DFT results

With r2SCAN, we obtain for the (0001) hexagonal Zr4AlN2 surface (#194) (slab: large) an oxygen adsorption energy calculated with the r²SCAN functional of -3.642 eV.
Calculations on triclinic Ta8Nb3W2 (#2) with r2SCAN yield an oxygen adsorption energy calculated with the r²SCAN functional of -2.791 eV.